DFT results

[DFT-r2SCAN] Sr4Ca3Ag2 (space group C2/m): elastic constant (C11) = 27.8 GPa, elastic constant (C12) = 13.5 GPa, elastic constant (C13) = 13.6 GPa, elastic constant (C22) = 26.9 GPa, elastic constant (C23) = 15.1 GPa, elastic constant (C33) = 26.0 GPa
[r2SCAN+rVV10] Cs2MnAuSe4 (space group Amm2): electron density of states mass = 0.93 m_e, effective density of conduction states at 300 K = 2.2e+19 per cm³, distance to the next conduction band of its spin = 0.37 eV, hole mass = 4.6 m_e, hole density of states mass = 5.8 m_e, effective density of valence states at 300 K = 3.5e+20 per cm³
[r2SCAN+rVV10] Rb3Y3PuTe8 (space group R-3m): mean Bader charge (Rb) = 0.79 e, mean Bader charge (Y) = 1.87 e, mean Bader charge (Pu) = 1.64 e, mean Bader charge (Te) = -1.20 e
[r2SCAN+rVV10] Mg3MnTe4 (space group Pmn2_1): mean Bader charge (Mg) = 1.60 e, mean Bader charge (Mn) = 1.00 e, mean Bader charge (Te) = -1.45 e
[DFT-r2SCAN] Ba2MgRh4Sb3 (space group P-4m2): states at Fermi level with spin-orbit coupling = 0.72 per eV per atom
[DFT-r2SCAN] PdPt4InGe (space group P4/mmm): states at Fermi level with spin-orbit coupling = 0.37 per eV per atom
[r2SCAN+rVV10] Cs2NpBr2Cl4 (space group I4/mmm): electron mass (in the ab plane) = 9.4 m_e, electron mass (along c) = 4.4 m_e
[DFT-r2SCAN] AuBe5-type UNi5: mean Bader charge (U) = 1.37 e, mean Bader charge (Ni) = -0.27 e